DFT results

Compound; Symmetry; Theory; Remark; Alloy formation enthalpy from the Cm parent compounds Ba4Sn3Ge9 and Ba4Si3Ge9 [meV/atom]
Ba4Sn2SiGe9; Cm, monoclinic; HSE; doubtful: it includes the strain energy of another functional's geometry; 3.448